Calculated properties

r2SCAN run on Rh4Zn3Ga (space group I4/mmm) finished: Rh 4d electron count per atom (filled states) = 8.6, occupied Rh 4d band centre relative to EF = -2.13 eV, Zn 3d electron count per atom (filled states) = 10, occupied Zn 3d band centre relative to EF = -6.84 eV, Ga 4s electron count per atom (filled states) = 1.2, occupied Ga 4s band centre relative to EF = -7.21 eV